Simulation summary

compound	symmetry	case	functional	remark	result
LaCu₂F₈	I422	neutral Xe in an interstitial position (Xeᵢ), 33-atom cell, μi = μi(pure element)	SevenNet-0 (machine-learned potential)	doubtful	formation energy 1.34 eV
ZnS	Cm	Ge substituting for S (site 4 of 5), 1 in 20	LDA	doubtful: it includes the strain energy of another functional's geometry	substitution energy 4.04 eV
(100)-oriented HfTiN₂ surface	C2/m	slab thickness = 13.9 Å	r2SCAN	-	density of states within about 0.2 eV of the Fermi level 0.428 states/eV per atom
BaPdGa	P6₃/mmc	-	HSE06	-	density of states within about 0.4 eV of the Fermi level 0.674 states/eV per atom
InGa₄NAs₄	R3m	neutral vacant As site (Va_{As}) (site 4 of 4), 40-atom simulation cell	LDA	-	theoretical gap between filled and empty levels 0.000 eV
AuSb₄Te₇	P3̄m1	-	LDA	-	density of states within about 0.4 eV of the Fermi level 0.361 states/eV per atom
V₆PtGa	Pm3̄	Zn-for-Ga substitution (Zn_{Ga}), sublattice concentration 1/4	r2SCAN	-	substitution energy 0.85 eV
TiTa6W	Pm-3	Zr substituting for W, 1 in 4	N12	-	density of states within about 0.4 eV of the Fermi level 1.050 states/eV per atom